First-principles data

A neutral native Al interstitial (Al_i) in AlAuLu in #157 (27 atoms per supercell) was studied in r2SCAN, where its DOS near EF (about ±0.4 eV) equals 0.313 states/eV per atom.
The (10-10) surface of Zr3PdAu2Zn3 in P-62m (6.4 Å film) was studied in HSE06, where its calculated energy gap equals 0.0 eV.
Within PET-OMat-S+D3(BJ) (machine-learned potential), neutral antisite In on the Na sublattice (In_Na) (site 1 of 2) in BiI6InNa2 in #146 (vs. pure elements, 40 atoms/cell) is found to have an E_f of 1.9 eV.
Within MACE-MPA-0 (machine-learned potential), Co3FeNi3 in #176 is found to have a lowest ω_opt(Γ) (< 0 if imaginary) of 144.2 cm-1.